DFT results

We ran r²SCAN+rVV10 on Li₂MgAs₂ (Cmc2₁) and found that its mass that the first step takes up as O2 is 8.5 %.